DFT results

At the r²SCAN level, LaEr3S6 (lanthanum erbium sulfide) (#11) shows a heat of formation of -2.5 eV per atom.

According to the RPA on formation and cohesion (on PBEsol's orbitals), Sr2CaMoO6 (strontium calcium molybdenum oxide) (#14) has a RPA cohesive energy of 5.37 eV per atom and a random-phase-approximation (RPA) formation energy of -2.83 eV per atom.